ordered Ba0.25Sr0.75O (space group Pm-3m) was studied in PBE (remark: doubtful: it includes the strain energy of another functional's geometry), where its enthalpy of mixing ΔH_mix from the Fm-3m end members SrO and BaO equals 36.49 meV per atom.